MgZrZn (P4/nmm) by N12 => elastic tensor component C33 100.5 GPa, elastic tensor component C44 69.95 GPa, Hill-averaged Poisson ratio 0.248, polycrystalline P-wave velocity 5.080 km s⁻¹, polycrystalline transverse sound velocity 2.939 km s⁻¹, Debye temperature (elastic) 363.1 K
NiCaGeSi₂ (I4mm, no. 107) by DFT-PBEsol => elastic tensor component C33 175.0 GPa, elastic tensor component C44 58.81 GPa, Hill-averaged Poisson ratio 0.284, polycrystalline P-wave velocity 6.005 km s⁻¹, polycrystalline transverse sound velocity 3.298 km s⁻¹, Debye temperature (elastic) 431.1 K
TiWC₂ (P31m, no. 157) by DFT-PBEsol => elastic tensor component C33 487.9 GPa, elastic tensor component C44 117.2 GPa, Hill-averaged Poisson ratio 0.352, polycrystalline P-wave velocity 6.163 km s⁻¹, polycrystalline transverse sound velocity 2.947 km s⁻¹, Debye temperature (elastic) 443.6 K
Ca₂BaP₂ (P3̄m1, no. 164) by DFT-PBEsol => elastic tensor component C33 54.87 GPa, elastic tensor component C44 32.93 GPa, Hill-averaged Poisson ratio 0.269, polycrystalline P-wave velocity 4.872 km s⁻¹, polycrystalline transverse sound velocity 2.739 km s⁻¹, Debye temperature (elastic) 292.5 K
Ru₄NbHfTi₂ (P4/mmm, no. 123) by DFT-PBEsol => elastic tensor component C33 396.1 GPa, elastic tensor component C44 86.45 GPa, Hill-averaged Poisson ratio 0.313, polycrystalline P-wave velocity 5.866 km s⁻¹, polycrystalline transverse sound velocity 3.062 km s⁻¹, Debye temperature (elastic) 412.8 K
GaY₂Sc₃N₆ (P3m1, no. 156) by DFT-PBEsol => elastic tensor component C33 192.1 GPa, elastic tensor component C44 107.7 GPa, Hill-averaged Poisson ratio 0.355, polycrystalline P-wave velocity 6.808 km s⁻¹, polycrystalline transverse sound velocity 3.231 km s⁻¹, Debye temperature (elastic) 447.1 K
PbGe₄SiN₈ (R3m, no. 160) by DFT-PBEsol => elastic tensor component C33 442.1 GPa, elastic tensor component C44 134.1 GPa, Hill-averaged Poisson ratio 0.225, polycrystalline P-wave velocity 7.513 km s⁻¹, polycrystalline transverse sound velocity 4.477 km s⁻¹, Debye temperature (elastic) 673.1 K
Sn2Bi2STe4 (P-3m1) by DFT (LDA) => elastic tensor component C33 55.80 GPa, elastic tensor component C44 38.64 GPa, Hill-averaged Poisson ratio 0.241
Zr₃SnSSe₇ (P3m1, no. 156) by rVV10 => elastic tensor component C33 40.95 GPa, elastic tensor component C44 9.40 GPa, Hill-averaged Poisson ratio 0.256
RuLaBN (P4/nmm, no. 129) by DFT-PBEsol => elastic tensor component C33 303.4 GPa, elastic tensor component C44 72.25 GPa, Hill-averaged Poisson ratio 0.346, polycrystalline P-wave velocity 5.802 km s⁻¹, polycrystalline transverse sound velocity 2.815 km s⁻¹, Debye temperature (elastic) 393.9 K
NiZrSi (I4/mmm, no. 139) by DFT-PBEsol => elastic tensor component C33 328.9 GPa, elastic tensor component C44 102.6 GPa, polarization-averaged intraband plasma energy 3.890 eV, basal-plane Drude plasma energy ħω_p 3.164 eV, bare c-axis plasma frequency ωp,c 5.038 eV, ⟨ρλ⟩ (orientational average) 11.83 10⁻¹⁶ Ω m²
Cd4SSe3 (P-4m2) by DFT-PBEsol => elastic tensor component C33 65.89 GPa, elastic tensor component C44 22.89 GPa, Hill-averaged Poisson ratio 0.368, polycrystalline P-wave velocity 3.723 km s⁻¹, polycrystalline transverse sound velocity 1.701 km s⁻¹, Debye temperature (elastic) 189.4 K
AlScZn₃S₆ (R3m, no. 160) by rVV10 => elastic tensor component C33 103.2 GPa, elastic tensor component C44 21.80 GPa, Hill-averaged Poisson ratio 0.357, polycrystalline P-wave velocity 5.300 km s⁻¹, polycrystalline transverse sound velocity 2.502 km s⁻¹, Debye temperature (elastic) 304.8 K
SrCo2Pb2 (I4/mmm) by hybrid DFT (HSE06) => elastic tensor component C33 104.7 GPa, elastic tensor component C44 33.31 GPa, Hill-averaged Poisson ratio 0.272, polycrystalline P-wave velocity 3.530 km s⁻¹, polycrystalline transverse sound velocity 1.975 km s⁻¹, Debye temperature (elastic) 232.8 K
Co₂CaGeP (I4mm, no. 107) by DFT-PBEsol => elastic tensor component C33 159.0 GPa, elastic tensor component C44 91.61 GPa, polarization-averaged intraband plasma energy 3.589 eV, basal-plane Drude plasma energy ħω_p 3.320 eV, bare c-axis plasma frequency ωp,c 4.075 eV, ⟨ρλ⟩ (orientational average) 13.81 10⁻¹⁶ Ω m²
RhIrSrS₆ (P312, no. 149) by DFT-PBEsol => elastic tensor component C33 60.35 GPa, elastic tensor component C44 18.57 GPa, Hill-averaged Poisson ratio 0.392, polycrystalline P-wave velocity 4.280 km s⁻¹, polycrystalline transverse sound velocity 1.805 km s⁻¹, Debye temperature (elastic) 224.8 K